Simulation summary

When SrBiSb (P21/m) is calculated with r2SCAN+rVV10, the states at the Fermi level is 0.16 per eV per atom.
We ran DFT-r2SCAN on Hf₂MnV₃ (R-3m) and found that its states at the Fermi level is 0.87 per eV per atom.
When Al₂RuSc₅ (Pbam) is calculated with DFT-r2SCAN, the states at the Fermi level is 0.66 per eV per atom.
We ran DFT-r2SCAN on AuBi₃Ni (C2/m) and found that its states at the Fermi level is 0.39 per eV per atom.